DFT results

MgLa2CrO6 (R-3) by MS1 -> DOS within ~0.2 eV of EF 0.481 states/eV per atom, spin polarisation in the vicinity of the Fermi level 100 %, maximum atom-resolved spin moment 1.982 μB
HfNbGe2 (#187), under 5 GPa by PBEsol -> DOS within ~0.2 eV of EF 0.516 states/eV per atom, average vF 5.203 10⁵ m/s
YNi2B2 (#70), under uniaxial strain of +2% in the [001] direction by HSE06 -> DOS within ~0.2 eV of EF 0.377 states/eV per atom, E(ε) − E(0) 2.022 meV atom⁻¹, σ_uniaxial (tensile > 0) 2.530 GPa
TiCr2 (Fd-3m), +2.4% uniaxial strain along [111] by HSE06 (remark: doubtful: the k-mesh, or the interpolation on it, may be too coarse) -> DOS within ~0.2 eV of EF 0.336 states/eV per atom